First-principles data

* 4H-SiC [P6₃mc, hexagonal], substitutional Cu impurity at the Si site (Cu_Si), 4H polytype, charge -1, spin 1, on the hexagonal site of Si, about C3v symmetry: PBEsol on HSE06 geometries (remark: not fully relaxed) total spin-up minus spin-down population of the C atoms 1.30 electrons, total spin-up minus spin-down population of the Cu atoms 0.52 electrons, total spin-up minus spin-down population of the Si atoms 0.18 electrons